When an O atom (bonded to 1 In and 2 Ga; 1.63 Å from the defect) at an O vacancy holding two H (charge +2; as one H on metal and a hydroxyl; the missing O was bonded to 2 In and 1 Ga; nearest metals Ga at 1.9 Å, In at 2.1 Å, In at 2.2 Å, Ga at 3.2 Å and Ga at 3.2 Å) in a-In–Ga–Zn–O with cation ratio In:Ga:Zn = 1:3:2 is calculated with HSE06 on r2SCAN geometries (remark: such values missed their lab check; a learned potential made the glass), the ¹⁷O C_Q is 4.06 MHz.

When an O atom (neighbours Zn at 1.87 Å (which has 4 O), Zn at 2.01 Å (4 O), Zn at 2.07 Å (6 O), In at 2.14 Å (6 O); 2.59 Å from the defect) at interstitial H (charge 0; as H on metal; nearest metals Zn at 1.9 Å, In at 2.7 Å, Ga at 2.9 Å, Ga at 3.2 Å and In at 3.2 Å) in non-crystalline InGaZnO<sub>4</sub> is calculated with LAK on r2SCAN geometries (remark: a learned potential made the glass; the structure isn't a minimum in HSE06; this form is never the stable one in HSE06), the local s spin magnetization inside the PAW sphere is 0.002 electrons and the p contribution to the atom's net spin in its projector augmented-wave (PAW) sphere is 0.045 electrons.

We ran HSE06 on Ca on Zn's site in wurtzite ZnO [P63mc] (neutral) and found that its distance between Ca and its 3 nearest O neighbours is 2.17 angstrom, its spring constant along the Ca–O axis for each of the 3 nearest O atoms is 7.1 eV/Å², its Ca–O distance (4th nearest O atom) is 2.21 angstrom and its spring constant along the line from calcium to the 4th closest oxygen atom is 5.9 eV/Å².

We ran HSE06 on the tungsten-vacancy pair (W<sub>Hf</sub>–V<sub>Hf</sub>) in ordered Hf<sub>0.5</sub>Zr<sub>0.5</sub>O<sub>2</sub> [Pc] (atomically ordered alloy, global-minimum geometry for each charge state q) (remark: not checked against measurements) and found that its formation energy relative to the unstrained crystal at -1.5% hydrostatic volume strain, charge -2, Fermi energy at the valence band edge is 59 meV, its formation energy relative to the unstrained crystal at +1.5% hydrostatic volume strain, charge -2, Fermi energy at the valence band edge is -93 meV, its strain-induced shift in formation energy under -2% in-plane biaxial strain on (001), q = -2, E<sub>F</sub> = E<sub>VBM</sub> is -83 meV, its change in defect formation energy at -1% strain under uniaxial stress along [100], charge state -2, Fermi level at the VBM is -26 meV and its change in defect formation energy at +1% strain under uniaxial stress along [100], charge state -2, Fermi level at the VBM is -2 meV.